Computed values

Q: What does PBE give for ZnSnN2 [Cm]?
A: The total-energy difference E − E(ordered Pna21) is 106.9 meV atom⁻¹.